DFT results

At the ωB97X-D3(BJ) level, gaseous PCl3⁺ (doublet, cation of: phosphorus trichloride) shows a P–Cl distance (center to ligand) of 1.942 Å and a ∠Cl–P–Cl of 111 degrees.